Computed values

Calculations on Cl on O's site in wurtzite BeO (P63mc) with r²SCAN with HSE06 band edges yield a FWHM at room temperature of the luminescence from hole capture by a centre of charge 0 of 1.24 eV. Calculations on a F substitutional on Se in orthorhombic Ge<sub>2</sub>SeS (Pmc2<sub>1</sub>, orthorhombic) with r²SCAN+rVV10 with HSE06 band edges yield a FWHM at room temperature of the luminescence from hole capture by a centre of charge -1 of 0.30 eV. Calculations on a B substitutional on Si in orthorhombic carnegieite NaAlSiO<sub>4</sub> (site 4a at 0.22 0.05 0.37) with r²SCAN with HSE06 band edges (remark: further charges may be stable) yield a PL band width W(300 K) for electron capture by the 0 state of 0.92 eV. With r²SCAN with HSE06 band edges, we obtain for a vacancy on the O sublattice in hexagonal Sr<sub>3</sub>(BO<sub>3</sub>)P (P6<sub>3</sub>/mmc, hexagonal) a PL band width W(300 K) for electron capture by the +1 state of 0.65 eV. Calculations on Mo on Ta's site in Ba4Ta2O9 (P63/m) with r²SCAN with HSE06 band edges yield a FWHM at room temperature of the luminescence from hole capture by a centre of charge 0 of 0.66 eV. With r²SCAN with HSE06 band edges, we obtain for a Li substitutional on Zn in tetragonal Mg<sub>2</sub>Zn<sub>3</sub>SeS<sub>4</sub> (I-4m2, tetragonal) (site 4e at 0 0 0.41) a PL band width W(300 K) for electron capture by the 0 state of 0.41 eV. With r²SCAN+rVV10 with HSE06 band edges, we obtain for a Sb substitutional on Te in orthorhombic Cs<sub>2</sub>Te<sub>2</sub> (Pbam, orthorhombic) a PL band width W(300 K) for electron capture by the 0 state of 0.30 eV. Calculations on Cl on O's site in TbTaO4 (C2/c) (site 8f at 0.16 0.29 0.66) with r²SCAN with HSE06 band edges (remark: further charges may be stable) yield a FWHM at room temperature of the luminescence from hole capture by a centre of charge 0 of 0.66 eV. With r²SCAN with HSE06 band edges, we obtain for a vacancy on the Cl sublattice in matlockite-type SrClF (P4/nmm, tetragonal) a FWHM at room temperature of the luminescence from hole capture by a centre of charge 0 of 0.59 eV. With r²SCAN with HSE06 band edges, we obtain for interstitial Te in trigonal SrGeTeO<sub>6</sub> (P312, trigonal) (remark: further charges may be stable) a PL band width W(300 K) for electron capture by the +3 state of 0.63 eV. With r²SCAN+rVV10 with HSE06 band edges, we obtain for a vacancy on the Mg sublattice in monoclinic Mg<sub>3</sub>TeSe<sub>2</sub> (Cc, monoclinic) (site 4a at 0.03 0.41 0.02) a FWHM at room temperature of the luminescence from hole capture by a centre of charge -2 of 0.34 eV. Calculations on a Cl substitutional on O in monoclinic CaMg(AsO<sub>4</sub>)F (C2/c, monoclinic) (site 8f at 0.18 0.44 0.92) with r²SCAN with HSE06 band edges yield a FWHM at room temperature of the luminescence from hole capture by a centre of charge -1 of 0.76 eV. Calculations on N on Se's site in SrIn2Se4 (Fddd) (site 32h at 0.01 0.0 0.16) with r²SCAN+rVV10 with HSE06 band edges yield a PL band width W(300 K) for electron capture by the 0 state of 0.46 eV. With r²SCAN with HSE06 band edges, we obtain for V on Sn's site in SrSnV2O8 (C2/c) a PL band width W(300 K) for electron capture by the +1 state of 0.61 eV. Calculations on a S substitutional on P in tetragonal ZnP<sub>4</sub> (P4<sub>1</sub>2<sub>1</sub>2, tetragonal) (site 8b at 0.01 0.9 0.13) with r²SCAN with HSE06 band edges yield a FWHM at room temperature of the luminescence from hole capture by a centre of charge -1 of 0.33 eV. Calculations on a Sn substitutional on Sb in L-SbOF (Pnma, orthorhombic) with r²SCAN+rVV10 with HSE06 band edges yield a PL band width W(300 K) for electron capture by the 0 state of 0.65 eV. With HSE06 hybrid DFT, we obtain for a W substitutional on Si in sinoite (Si<sub>2</sub>ON<sub>2</sub>) a PL band width W(300 K) for electron capture by the +1 state of 0.76 eV. With r²SCAN+rVV10 with HSE06 band edges, we obtain for a vacancy on the Te sublattice in orthorhombic Sr<sub>3</sub>TeS<sub>2</sub> (Immm, orthorhombic) (remark: further charges may be stable) a PL band width W(300 K) for electron capture by the +2 state of 0.38 eV. With r²SCAN with HSE06 band edges, we obtain for C on O's site in 2H-CuInO2 (P63/mmc) a FWHM at room temperature of the luminescence from hole capture by a centre of charge -1 of 0.31 eV. With r²SCAN+rVV10 with HSE06 band edges, we obtain for antisite S on the In sublattice in orthorhombic SrIn<sub>2</sub>S<sub>4</sub> (Fddd, orthorhombic) (site 32h at 0.09 0 0.95) a PL band width W(300 K) for electron capture by the 0 state of 0.44 eV. With r²SCAN with HSE06 band edges, we obtain for a vacancy on the C sublattice in hexagonal SiC (P6<sub>3</sub>mc, hexagonal) (site 2a at 0 0 0.17) (remark: further charges may be stable) a FWHM at room temperature of the luminescence from hole capture by a centre of charge +1 of 0.36 eV. With r²SCAN with HSE06 band edges, we obtain for Zr on Sc's site in Sc2Mo3O12 (Pbcn) (remark: further charges may be stable) a FWHM at room temperature of the luminescence from hole capture by a centre of charge 0 of 0.77 eV. Calculations on an interstitial Li atom in C-type Dy<sub>2</sub>O<sub>3</sub> with HSE06 hybrid DFT (remark: further charges may be stable) yield a FWHM at room temperature of the luminescence from hole capture by a centre of charge 0 of 0.67 eV. With r²SCAN with HSE06 band edges, we obtain for a vacancy on the O sublattice in trigonal BaZnO<sub>2</sub> (P3<sub>1</sub>21, trigonal) (remark: further charges may be stable) a FWHM at room temperature of the luminescence from hole capture by a centre of charge +1 of 0.58 eV.